Simulation summary

formula; system; functional; remark; activation energy from the adsorbed state [eV]; TS energy relative to isolated reactants [eV]; ΔE‡_rev [eV]; overall energy barrier (largest rise from any state to a later one) [eV]
bare α-quartz SiO2(0001), closed by siloxane bridges; "etch step (*O)3SiF + H2O(g) → (*O)2SiF(OH) + *OH (H2O breaking the Si-O back bond; once the site has reacted with 1 HF), 1.44 nm² cell"; HSE06-D3(BJ)//r2SCAN+rVV10 with a ωB97M-V cluster correction; r2SCAN+rVV10 missed its lab check on barriers; 1.42; 1.15; 1.03; 1.42